Simulation summary

r²SCAN+SOC run on calcium yttrium scandium selenide (CaYSc2Se4) (#10), Ca-site Pb, site fraction 1/4 finished: density of states within about 0.4 eV of the Fermi energy = 0.558 states/eV per atom
DFT (LDA) run on C49 TiSi2 (Cmcm), Ag substituting for Si (12-fold site), 1 in 20 finished: density of states within about 0.4 eV of the Fermi energy = 0.324 states/eV per atom
DFT-r2SCAN run on lanthanum copper phosphide (La2Cu2P3) (#2), P-site C (8-fold site), site fraction 1/12 finished: density of states within about 0.4 eV of the Fermi energy = 0.293 states/eV per atom
optB88-vdW run on Ti6C3N2 (#12), C-site Cl (site 1 of 2), site fraction 1/9 finished: density of states within about 0.4 eV of the Fermi energy = 0.393 states/eV per atom
HSE12 run on TaZn2 (P63/mmc) finished: density of states within about 0.4 eV of the Fermi energy = 0.347 states/eV per atom
DFT-r2SCAN run on Cu3Au-type Ir3V, vanadium-site Mg, doped with 12.5% magnesium finished: density of states within about 0.4 eV of the Fermi energy = 0.577 states/eV per atom
DFT-r2SCAN run on ordered LaZnAl0.75In0.25 (#6) finished: density of states within about 0.4 eV of the Fermi energy = 0.524 states/eV per atom, G_H = 40.18 GPa, VRH Young's modulus = 97.22 GPa, alloy formation enthalpy from the C2/m parent compounds LaZnAl and LaZnIn = 4.206 meV/atom, Poisson's ratio (Voigt–Reuss–Hill average) = 0.210, v_L (polycrystal) = 4.299 km/s
DFT-r2SCAN run on hafnium tantalum niobium nitride (HfTa2Nb5N8) (#1), neutral N vacancy (site 7 of 8), cell size N_atoms = 32 finished: density of states within about 0.4 eV of the Fermi energy = 0.361 states/eV per atom